With r²SCAN+D4, we obtain for TiOCl in Pmmn (remark: in its own antiferromagnetic order) a net magnetization of 0.00 μB/atom.